hexagonal intermetallic Ni3InGa2 (P6/mmm, #191) by DFT-r2SCAN => net spin moment 0.00 Bohr magnetons per atom